compound; case; theory; remark; Ta 4f7/2 CLS relative to the substrate component [eV]
clean cubic TaN(100) in a distorted geometry; "surface Ta atom (bonded to 3 N, and to N of the adsorbate; level with the adsorbate-free surface's top heavy atom) beside reacted NF3 (split into N (on Ta) and 3 × F (on Ta)), adsorption density 0.65 nm⁻²"; RPBE ΔSCF on r2SCAN+rVV10 geometries; "its lab check passed, but had no case like this; the thin slab distorts; the surface is metastable, as it has a lower form; the slab is probably too thin, so it may be 0.4 eV off; other products may be lower"; -0.44
amorphous Ta2O5 with 4.7 OH groups/nm²; "surface Ta atom (bonded to 5 O; 3.6 Å below the surface's top heavy atom; one of 4 alike)"; HSE06 ΔSCF on r2SCAN+rVV10 geometries; "its lab check passed, but had no case like this; one small patch, and a learned potential made the glass; the surface is metastable, as it has a lower form; less sure for a transition metal in a compound"; -0.17